Tb₅Tl₃ (I4/mcm); DFT (r2SCAN); Tb 5d contribution to N(EF) in states per eV per Tb atom: 0.74; Tl 6s contribution to N(EF) in states per eV per Tl atom: 0.015; Tl 6p contribution to N(EF) in states per eV per Tl atom: 0.25
Mn3Si2Se6 (P-31c); DFT (r2SCAN); E_f: -0.7 eV atom⁻¹